DFT results

We ran r²SCAN on rhombohedral ZnInGaO4 (#160) (ordered structure model) and found that its on-site force constant of Zn (stiffest direction) is 11.0 eV/Å².